Calculated properties

Crystal & Case & Theory & Remark & Result \\
\hline
otherwise H-covered Si(111) & reaction SiH3Cl(g) → SiH3* + Cl* (dissociative adsorption) at two neighbouring top atoms (bare Si and bare Si), 1.15 nm² cell & transition-state theory on r2SCAN+rVV10 & this method missed its lab check on barriers & log10 of the reaction rate per free site in s⁻¹ from the gas at 1 Torr and 400 °C 2.0; log10 of the reaction rate per free site in s⁻¹ from the gas at 1 Torr and 600 °C 2.1; log10 of the reaction rate per free site in s⁻¹ from the gas at 1 Torr and 800 °C 2.1; log10 of the reaction rate per free site in s⁻¹ from the gas at 1 Torr and 1000 °C 2.2; log10 k_ads→TS (k in s⁻¹) at 400 °C 10.0; log10 k_ads→TS (k in s⁻¹) at 600 °C 10.3 \\
a-SiO₂ with Si-CH₃ species at an areal density of 4.1 nm⁻² & etch step (*O)3Si(CH3) + H2O(g) → (*O)2Si(CH3)(OH) + *OH (H2O breaking the Si-O back bond), at the Si that starts bonded to O at 1.62, O at 1.64, O at 1.67 and C at 1.85 Å, whose 1.62 Å bond breaks, 1.45 nm² cell & transition-state theory on r2SCAN+rVV10 & this method missed its lab check on barriers; may include the release of crowding strain; one patch of a glass that a learned potential made; one site of one small amorphous model & log10 of the reaction rate per free site in s⁻¹ from the gas phase at 1 Torr and 25 °C -16.2; log10 of the reaction rate per free site in s⁻¹ from the gas phase at 1 Torr and 250 °C -8.4; log10 of the reaction rate per free site in s⁻¹ from the gas phase at 1 Torr and 600 °C -4.1; log10 of the elementary-step rate constant in s⁻¹ from the adsorbed state at T = 25 °C -12.5; log10 of the elementary-step rate constant in s⁻¹ from the adsorbed state at T = 250 °C -2.5; log10 of the elementary-step rate constant in s⁻¹ from the adsorbed state at T = 600 °C 2.8 \\
H-terminated Si(001)-(2×1) except at the reaction site & reaction SnH4(g) → SnH3* + H* (dissociative adsorption) at the two atoms of one dimer (bare Ge and bare Ge), 2.36 nm² cell & transition-state theory on rev-vdW-DF2//r2SCAN+rVV10 & r2SCAN+rVV10 missed its lab check on barriers & log10 of the reaction rate per free site in s⁻¹ from the gas at 1 Torr and 400 °C 3.6; log10 of the reaction rate per free site in s⁻¹ from the gas at 1 Torr and 600 °C 3.3; log10 of the reaction rate per free site in s⁻¹ from the gas at 1 Torr and 800 °C 3.3; log10 of the reaction rate per free site in s⁻¹ from the gas at 1 Torr and 1000 °C 3.2; log10 k_ads→TS (k in s⁻¹) at 400 °C 10.8; log10 k_ads→TS (k in s⁻¹) at 600 °C 11.1 \\
pristine rutile SnO₂(110) & etch step CH3F(g) → CH3 (on 1 O) + F (on 1 Sn) (CH3F breaking its C-F bond), 1.29 nm² cell & transition-state theory on r2SCAN+rVV10 & not checked against measurements; sensitive to the slab's thickness & log10 of the reaction rate per free site in s⁻¹ from the gas phase at 1 Torr and 250 °C -3.2; log10 of the reaction rate per free site in s⁻¹ from the gas phase at 1 Torr and 600 °C -0.8; log10 of the elementary-step rate constant in s⁻¹ from the adsorbed state at T = 25 °C -12.4; log10 of the elementary-step rate constant in s⁻¹ from the adsorbed state at T = 250 °C -2.1; log10 of the elementary-step rate constant in s⁻¹ from the adsorbed state at T = 600 °C 3.5 \\
AlN(101̄0) fully covered by NH₂ on the top Al sites and H on the top N sites, one per site & reaction N-AlMe2* + H → N-AlMe* + CH4 (ligand's removal by a hydrogen atom; following N-H* + AlMe3 → N-AlMe2* + CH4; the grafted Al is bonded to one N and one NH2 of the surface), 0.93 nm² cell & transition-state theory on rev-vdW-DF2//r2SCAN+rVV10 & not checked against measurements & log10 of the reaction rate per free site in s⁻¹ from the gas at 1 Torr and 100 °C -1.8; log10 of the reaction rate per free site in s⁻¹ from the gas at 1 Torr and 200 °C -0.3; log10 of the reaction rate per free site in s⁻¹ from the gas at 1 Torr and 300 °C 0.7; log10 of the reaction rate per free site in s⁻¹ from the gas at 1 Torr and 400 °C 1.5; log10 k_ads→TS (k in s⁻¹) at 100 °C 2.5; log10 k_ads→TS (k in s⁻¹) at 200 °C 4.8 \\
NH₂/NH-terminated β-Si₃N₄(0001) (6.0 and 6.0 nm⁻², respectively) & reaction N-SiH3* + NH2 → N-SiH2* + NH3 (hydrogen abstraction by a radical; following N-H* + SiH3(NiPr2) → N-SiH3* + HNiPr2; the grafted Si is bonded to one NH of the surface), 1.50 nm² cell & transition-state theory on HSE06-D3(BJ)//r2SCAN+rVV10 & not checked against measurements & log10 of the reaction rate per free site (s⁻¹) from the gas phase at 1 Torr and 100 °C 3.8; log10 of the reaction rate per free site (s⁻¹) from the gas phase at 1 Torr and 200 °C 3.7; log10 of the reaction rate per free site (s⁻¹) from the gas phase at 1 Torr and 300 °C 3.7; log10 of the reaction rate per free site (s⁻¹) from the gas phase at 1 Torr and 400 °C 3.6 \\
bare monoclinic HfO2(001) & etch step CCl4(g) → CCl3 (near the surface, with no covalent bond to it) + Cl (on 2 Hf), where the CCl3 is held as a cation (CCl4 breaking its C-Cl bond), 1.06 nm² cell & transition-state theory on r2SCAN+rVV10 & not checked against measurements; the surface is metastable, as it has a lower form & log10 of the reaction rate per free site (s⁻¹) from the gas at 1 Torr and 25 °C 3.3; log10 of the reaction rate per free site (s⁻¹) from the gas at 1 Torr and 250 °C 2.7; log10 of the reaction rate per free site (s⁻¹) from the gas at 1 Torr and 600 °C 2.6; log10 k_ads→TS (s⁻¹) at 25 °C, adsorbed state as reactant 3.7; log10 k_ads→TS (s⁻¹) at 250 °C, adsorbed state as reactant 7.6; log10 k_ads→TS (s⁻¹) at 600 °C, adsorbed state as reactant 9.6 \\
H-terminated GaN(0001) & reaction GaH(g) + H* → GaH2* (insertion in a surface bond) at a surface Ga atom, H on three top atoms in four, 1.05 nm² cell & transition-state theory on RPBE//r2SCAN+rVV10 & not checked against measurements & log10 of the reaction rate per free site in s⁻¹ from the gas at 1 Torr and 900 °C 3.8; log10 of the reaction rate per free site in s⁻¹ from the gas at 1 Torr and 1100 °C 3.7; log10 k_ads→TS (k in s⁻¹) at 700 °C 5.3; log10 k_ads→TS (k in s⁻¹) at 900 °C 6.7; log10 k_ads→TS (k in s⁻¹) at 1100 °C 7.7 \\
bare Si(001)-2×1 surface with one Ga atom occupying the closest equivalent top-layer position that has no bond to the site & reaction PH3(g) → PH2* + H* (dissociative adsorption) at the two atoms of one dimer (bare Si and bare Si), 2.36 nm² cell & transition-state theory on rev-vdW-DF2//r2SCAN+rVV10 & r2SCAN+rVV10 missed its lab check on barriers & log10 of the reaction rate per free site in s⁻¹ from the gas at 1 Torr and 400 °C 4.6; log10 of the reaction rate per free site in s⁻¹ from the gas at 1 Torr and 600 °C 4.1; log10 of the reaction rate per free site in s⁻¹ from the gas at 1 Torr and 800 °C 3.9; log10 of the reaction rate per free site in s⁻¹ from the gas at 1 Torr and 1000 °C 3.7 \\
(2×4) mixed-dimer phase of the bare InP(001) surface & reaction H2S(g) → SH* + H* (dissociative adsorption; SH goes to the In atom and H to the P atom) at the two atoms of one dimer (bare In and bare P), 2.77 nm² cell & transition-state theory on rev-vdW-DF2//r2SCAN+rVV10 & r2SCAN+rVV10 missed its lab check on barriers & log10 of the reaction rate per free site in s⁻¹ from the gas at 1 Torr and 400 °C 3.6; log10 of the reaction rate per free site in s⁻¹ from the gas at 1 Torr and 550 °C 3.4; log10 of the reaction rate per free site in s⁻¹ from the gas at 1 Torr and 700 °C 3.4; log10 k_ads→TS (k in s⁻¹) at 400 °C 9.7; log10 k_ads→TS (k in s⁻¹) at 550 °C 10.0; log10 k_ads→TS (k in s⁻¹) at 700 °C 10.2 \\
H-terminated Ge(001)-(2×1) except at the reaction site & reaction SiH2Cl2(g) → SiHCl2* + H* (dissociative adsorption) at the two atoms of one dimer (bare Ge and bare Ge), 2.56 nm² cell & transition-state theory on rev-vdW-DF2//r2SCAN+rVV10 & r2SCAN+rVV10 missed its lab check on barriers & log10 of the reaction rate per free site in s⁻¹ from the gas at 1 Torr and 300 °C -1.1; log10 of the reaction rate per free site in s⁻¹ from the gas at 1 Torr and 400 °C -0.7; log10 of the reaction rate per free site in s⁻¹ from the gas at 1 Torr and 500 °C -0.4; log10 k_ads→TS (k in s⁻¹) at 300 °C 6.6; log10 k_ads→TS (k in s⁻¹) at 400 °C 7.3; log10 k_ads→TS (k in s⁻¹) at 500 °C 7.9 \\
HfF₄(100) surface & ligand transfer F* + HCl → Cl* + HF, which hands Cl to a top Hf atom (originally bonded to 6 F), 1.52 nm² cell & transition-state theory on r2SCAN+rVV10 & this method missed its lab check on barriers; the products lie above the transition state & log10 of the reaction rate per free site (s⁻¹) from the gas at 1 Torr and 150 °C 3.8; log10 of the reaction rate per free site (s⁻¹) from the gas at 1 Torr and 250 °C 3.5; log10 of the reaction rate per free site (s⁻¹) from the gas at 1 Torr and 350 °C 3.3; log10 k_ads→TS (s⁻¹) at 150 °C, adsorbed state as reactant 6.3; log10 k_ads→TS (s⁻¹) at 250 °C, adsorbed state as reactant 7.6; log10 k_ads→TS (s⁻¹) at 350 °C, adsorbed state as reactant 8.4 \\
surface site with coordination number 5 on α-AlF₃(011̄2) & ligand transfer F* + GeCl4 → Cl* + GeFCl3, which hands Cl to a top Al atom (originally bonded to 5 F), 1.92 nm² cell & transition-state theory on HSE06-D3(BJ)//r2SCAN+rVV10 & r2SCAN+rVV10 missed its lab check on barriers; a lower path may exist; the products lie above the transition state & log10 of the reaction rate per free site (s⁻¹) from the gas at 1 Torr and 150 °C 1.3; log10 of the reaction rate per free site (s⁻¹) from the gas at 1 Torr and 250 °C 1.1; log10 of the reaction rate per free site (s⁻¹) from the gas at 1 Torr and 350 °C 1.0; log10 k_ads→TS (s⁻¹) at 150 °C, adsorbed state as reactant 5.9; log10 k_ads→TS (s⁻¹) at 250 °C, adsorbed state as reactant 7.1; log10 k_ads→TS (s⁻¹) at 350 °C, adsorbed state as reactant 7.8 \\
otherwise H-terminated InN(0001) & reaction Al(CH3)3(g) + NH2* → NH(Al(CH3)2)* + CH4(g) (exchange with a surface group; the two bonds swap partners) at a surface In atom, H on three top atoms in four, a neighbouring In bears H, 1.30 nm² cell & transition-state theory on HSE06-D3(BJ)//r2SCAN+rVV10 & not checked against measurements; other bonds change too; the surface rearranged as it relaxed & log10 of the reaction rate per free site in s⁻¹ from the gas at 1 Torr and 400 °C 2.7; log10 of the reaction rate per free site in s⁻¹ from the gas at 1 Torr and 550 °C 2.3; log10 of the reaction rate per free site in s⁻¹ from the gas at 1 Torr and 700 °C 2.1 \\
clean Si(001)-(2×1) with one subsurface P atom just below the reaction site & reaction SiH2Cl2(g) → SiHCl2* + H* (dissociative adsorption) at the two atoms of one dimer (bare Si and bare Si), 2.36 nm² cell & transition-state theory on r2SCAN+rVV10 & this method missed its lab check on barriers & log10 of the reaction rate per free site in s⁻¹ from the gas at 1 Torr and 400 °C 2.1; log10 of the reaction rate per free site in s⁻¹ from the gas at 1 Torr and 600 °C 1.9; log10 of the reaction rate per free site in s⁻¹ from the gas at 1 Torr and 800 °C 1.9; log10 of the reaction rate per free site in s⁻¹ from the gas at 1 Torr and 1000 °C 1.9; log10 k_ads→TS (k in s⁻¹) at 400 °C 10.4; log10 k_ads→TS (k in s⁻¹) at 600 °C 10.8 \\
am-Al₂O₃ with 7.2 F per nm² of surface & ligand transfer F* + HCl → Cl* + HF, which hands Cl to a top Al atom (originally bonded to 2 O and 2 F), 1.11 nm² cell & transition-state theory on HSE06-D3(BJ)//r2SCAN+rVV10 & r2SCAN+rVV10 missed its lab check on barriers; a lower path may exist; one patch of a glass that a learned potential made; the barrier may be largely the molecule's release from another site; the products lie above the transition state; the surface is metastable, as it has a lower form & log10 of the reaction rate per free site (s⁻¹) from the gas at 1 Torr and 150 °C 0.8; log10 of the reaction rate per free site (s⁻¹) from the gas at 1 Torr and 250 °C 1.2; log10 of the reaction rate per free site (s⁻¹) from the gas at 1 Torr and 350 °C 1.4; log10 k_ads→TS (s⁻¹) at 150 °C, adsorbed state as reactant 4.3; log10 k_ads→TS (s⁻¹) at 250 °C, adsorbed state as reactant 5.9; log10 k_ads→TS (s⁻¹) at 350 °C, adsorbed state as reactant 6.9 \\
hydroxylated wurtzite ZnO(10-10), with 3.0 terminal OH, 3.0 bridging OH and 3.0 H2O per nm² & reaction O-H* + TiCl4 → O-TiCl3* + HCl (first ligand exchange), 1.34 nm² cell & transition-state theory on rev-vdW-DF2//r2SCAN+rVV10 & r2SCAN+rVV10 missed its lab check on barriers; a lower path may exist; other bonds change too & log10 of the reaction rate per free site in s⁻¹ from the gas at 1 Torr and 400 °C 4.4; log10 k_ads→TS (k in s⁻¹) at 100 °C 3.7; log10 k_ads→TS (k in s⁻¹) at 200 °C 5.7; log10 k_ads→TS (k in s⁻¹) at 300 °C 7.0; log10 k_ads→TS (k in s⁻¹) at 400 °C 7.9 \\
4H-SiC(0001̄) with H on all other sites & reaction C2H4(g) → C2H4* (addition to dangling bonds; one C atom bonds to each site) at two neighbouring top atoms (bare C and bare C), 0.98 nm² cell & transition-state theory on r2SCAN+rVV10 & this method missed its lab check on barriers; a spin crossing wasn't calculated; its electronic state is in doubt & log10 of the reaction rate per free site in s⁻¹ from the gas at 1 Torr and 1100 °C 2.9; log10 of the reaction rate per free site in s⁻¹ from the gas at 1 Torr and 1350 °C 2.9; log10 of the reaction rate per free site in s⁻¹ from the gas at 1 Torr and 1600 °C 3.0 \\
β-ZrF4(100) & ligand transfer F* + HCl → Cl* + HF, which hands Cl to a top Zr atom (originally bonded to 6 F), 1.54 nm² cell & transition-state theory on ωB97M-V//r2SCAN+rVV10 & r2SCAN+rVV10 missed its lab check on barriers; a barrierless path may exist; the products lie above the transition state & log10 of the reaction rate per free site (s⁻¹) from the gas at 1 Torr and 150 °C 1.2; log10 of the reaction rate per free site (s⁻¹) from the gas at 1 Torr and 250 °C 1.4; log10 of the reaction rate per free site (s⁻¹) from the gas at 1 Torr and 350 °C 1.6; log10 k_ads→TS (s⁻¹) at 150 °C, adsorbed state as reactant 5.2; log10 k_ads→TS (s⁻¹) at 250 °C, adsorbed state as reactant 6.7; log10 k_ads→TS (s⁻¹) at 350 °C, adsorbed state as reactant 7.6 \\
pristine (101) facet of anatase TiO₂ & etch step SOCl2(g) → Cl (on 1 Ti) + SOCl (on 1 O and 1 Ti) (SOCl2 breaking its S-Cl bond), 1.16 nm² cell & transition-state theory on RPBE//r2SCAN+rVV10 & not checked against measurements & log10 of the reaction rate per free site in s⁻¹ from the gas phase at 1 Torr and 25 °C -17.0; log10 of the reaction rate per free site in s⁻¹ from the gas phase at 1 Torr and 250 °C -9.7; log10 of the reaction rate per free site in s⁻¹ from the gas phase at 1 Torr and 600 °C -5.5 \\
(100) surface of δ-ZnCl₂ & ligand transfer Cl* + HCOOH → HCOO* + HCl, which hands HCOO to a top Zn atom (originally bonded to 4 Cl), 1.82 nm² cell & transition-state theory on RPBE//r2SCAN+rVV10 & r2SCAN+rVV10 missed its lab check on barriers; a lower path may exist & log10 of the reaction rate per free site (s⁻¹) from the gas at 1 Torr and 150 °C -16.1; log10 of the reaction rate per free site (s⁻¹) from the gas at 1 Torr and 250 °C -12.8; log10 of the reaction rate per free site (s⁻¹) from the gas at 1 Torr and 350 °C -10.5 \\